Calculated properties

According to r2SCAN+rVV10, Mg2HgZn2Se5 (space group I-4m2) has a B_0 of 57 GPa.

At the r2SCAN+rVV10 level, PSSe3Y (space group P-1, #2) shows a bulk/shear modulus ratio of 1.84, a v_l of 3.12 km s⁻¹, a shear sound velocity of 1.75 km s⁻¹, a mean acoustic wave velocity of 1.95 km s⁻¹, a Debye temperature θ_D of 196 K and an amorphous limit of the lattice thermal conductivity of 0.42 W m⁻¹ K⁻¹.

According to r2SCAN+rVV10, Br5Li2Pd (space group Cmcm, #63) has a Pd 4d PDOS per atom integrated over occupied states of 8.7, a palladium 4d band centre (filled states only, Fermi level at zero) of -3.38 eV, a Br 4p PDOS per atom integrated over occupied states of 5.4 and a bromine 4p band centre (filled states only, Fermi level at zero) of -2.67 eV.

According to HSE, N2PaSeY (space group I4mm, #107) has a calculated energy gap of 2.60 eV.

According to r²SCAN, Ga3Sc5 (space group C2/m, #12) has a Sc 3d PDOS per atom integrated over occupied states of 1.7, a scandium 3d band centre (filled states only, Fermi level at zero) of -1.16 eV, a Ga 4s PDOS per atom integrated over occupied states of 1.3, a gallium 4s band centre (filled states only, Fermi level at zero) of -6.18 eV, a Ga 4p PDOS per atom integrated over occupied states of 2.8 and a gallium 4p band centre (filled states only, Fermi level at zero) of -1.66 eV.

At the r²SCAN level, AsBaPPd3 (space group Cmcm, #63) shows a zz component of the Ba electric-field-gradient tensor in its principal axis system of -1.16 ×10²¹ V/m², an asymmetry parameter of the electric field gradient at Ba of 0.18, a modulus of the barium nuclear quadrupole coupling e²Qq/h of 6.63 MHz, a max. NQR freq. (Ba) of 3.33 MHz, a zz component of the As electric-field-gradient tensor in its principal axis system of -17.5 ×10²¹ V/m² and an asymmetry parameter of the electric field gradient at As of 0.56.

At the r²SCAN level, CoTa5 (space group Cmmm, #65) shows a volume per atom of 16.9 Å^3/atom.

According to r²SCAN, Np2O7Tl2 (space group C2/m, #12) has a volume per atom of 17.7 Å^3/atom.